Computed values

According to DFT (r2SCAN), Cr2InB2 in Cmmm (+1.5% uniaxial strain along [010]) has a longest distance from In to its first shell of neighbours of 2.928 Å and a mean transverse strain of -0.339 %.
According to DFT (r2SCAN), InAl4Sb5 in Imm2 (-1.5% biaxial strain in the (001) plane) has a longest distance from In to its first shell of neighbours of 2.811 Å and a strain normal to the (001) plane of 1.429 %.
According to r²SCAN+D3(BJ), triclinic ordered InSe₂.₅S₀.₅ in P1, No. 1 (-1% uniaxial deformation along [001]) has a longest distance from In to its first shell of neighbours of 2.652 Å and a mean transverse strain of 0.278 %.
At the DFT (r2SCAN) level, orthorhombic perovskite yttrium indium oxide (-0.8% biaxial strain parallel to (010)) shows a longest distance from In to its first shell of neighbours of 2.229 Å and a strain normal to the (010) plane of 1.140 %.
At the hybrid DFT (HSE06) level, InGaAl2P2Sb2 in P2 (+2.4% biaxial strain in the (001) plane) shows a longest distance from In to its first shell of neighbours of 2.762 Å and a strain normal to the (001) plane of -2.309 %.
According to DFT-PBEsol, indium antimonide-IV in Cmcm, No. 63 (+1.2% uniaxial deformation along [100]) has a longest distance from In to its first shell of neighbours of 3.516 Å and a mean transverse strain of -0.095 %.
According to DFT (r2SCAN), CaCuIn2 in Cmcm has a longest distance from In to its first shell of neighbours of 3.497 Å.
At the DFT (r2SCAN) level, monoclinic Al₄GaInN₃P₃ in Cm, No. 8 (-1.5% uniaxial deformation along [100]) shows a longest distance from In to its first shell of neighbours of 2.513 Å and a mean transverse strain of 0.409 %.
According to DFT-PBEsol, monoclinic InAuTe₄ in C2/m, No. 12 (+3% biaxial strain parallel to (001)) has a longest distance from In to its first shell of neighbours of 2.997 Å and a strain normal to the (001) plane of -2.212 %.
At the DFT-PBEsol level, CsYIn2I4Br2 in P1 (+1% uniaxial strain along [001]) shows a longest distance from In to its first shell of neighbours of 3.434 Å and a mean transverse strain of -0.309 %.
According to DFT-PBEsol, InAl2PAs2 in Imm2 (at 2 GPa) has a longest distance from In to its first shell of neighbours of 2.608 Å and a change in volume of -2.637 %.
At the DFT (r2SCAN) level, InB4N5 in Imm2 shows a longest distance from In to its first shell of neighbours of 2.057 Å.